Computed values

Crystal & Symmetry & Functional & Magnetic moment [Bohr magnetons per atom] \\
\hline
monoclinic Bi$_2$ZnPdO$_6$ & C2/c & DFT-r2SCAN & 0.00 \\
trigonal Zr$_2$BCl$_2$ & P$\bar{3}$m1 & r2SCAN+D4 & 0.00 \\
tetragonal BiTh$_2$N$_2$ & I4/mmm & DFT-r2SCAN & 0.00 \\
hexagonal Tl$_2$O & P6$_3$/mmc & HSE06+D3 & 0.00 \\
hexagonal Zr$_3$N$_2$S & P6$_3$/mmc & r2SCAN+rVV10 & 0.00 \\
orthorhombic KZnInBrCl$_3$ & Pnma & DFT-r2SCAN & 0.00 \\
Li6ZnTe4 & P63mc & r2SCAN+rVV10 & 0.00 \\
rhombohedral NaSn$_2$Sb$_2$ & R$\bar{3}$m & r2SCAN+rVV10 & 0.00 \\